| Crystal | Space group | Functional | ΔH<sub>f</sub> [eV atom⁻¹] |
|---|---|---|---|
| Zn4HgO5 | I4/m | LAK | -1.27 |